Simulation summary

G0W0@r2SCAN, with spin-orbit coupling where it matters, at 300 K gives langasite-type Sr3Ga3NbSi2O14 a G0W0 hole density-of-states effective mass of 8.66 mₑ.
G0W0@r2SCAN, with spin-orbit coupling where it matters, at 300 K gives Sr3Sc4O9 (space group R3) a G0W0 hole density-of-states effective mass of 5.65 mₑ.
G0W0@r2SCAN, with spin-orbit coupling where it matters, at 300 K gives Sr2Sn (space group Pnma, #62) a G0W0 hole density-of-states effective mass of 0.73 mₑ.
G0W0@HSE06, with spin-orbit coupling where it matters, at 300 K predicts that InSbTe3 (space group R3m, #160) (start: HSE06, carriers: holes) has a G0W0 hole density-of-states effective mass of 0.57 mₑ.
G0W0@r2SCAN, with spin-orbit coupling where it matters, at 300 K predicts that SrZn2P2 (space group P-3m1) has a G0W0 hole density-of-states effective mass of 0.51 mₑ.
G0W0@r2SCAN, with spin-orbit coupling where it matters, at 300 K gives LiCaBi (space group Pnma, #62) a G0W0 hole density-of-states effective mass of 0.20 mₑ.
G0W0@r2SCAN, with spin-orbit coupling where it matters, at 300 K predicts that BaIn2P2 (space group P63/mmc) has a G0W0 hole density-of-states effective mass of 0.23 mₑ.
G0W0@r2SCAN, with spin-orbit coupling where it matters, at 300 K gives zinc-blende MgTe a G0W0 hole density-of-states effective mass of 1.61 mₑ.
G0W0@r2SCAN, with spin-orbit coupling where it matters, at 300 K gives chalcopyrite AgGaTe2 a G0W0 hole density-of-states effective mass of 0.34 mₑ.
G0W0@r2SCAN, with spin-orbit coupling where it matters, at 300 K predicts that ilmenite-type ZnTiO3 has a G0W0 hole density-of-states effective mass of 6.17 mₑ.